Computed values

[a search for surface states (r2SCAN+rVV10)] cubic antiperovskite Sr₃BiN (remark: may differ on a face or cut of like energy; a narrow gap among heavy atoms, without spin-orbit coupling): calculated energy depth to which empty surface states extend into the bandgap = 0.36 eV, calculated energy by which filled surface states extend into the bandgap = 0.00 eV, calculated combined extension of occupied and unoccupied surface states into the gap = 0.36 eV
[a search for surface states (r2SCAN)] RaH₂ (Fm3̄m, No. 225): calculated energy depth to which empty surface states extend into the bandgap = 0.00 eV, calculated energy by which filled surface states extend into the bandgap = 0.05 eV, calculated combined extension of occupied and unoccupied surface states into the gap = 0.05 eV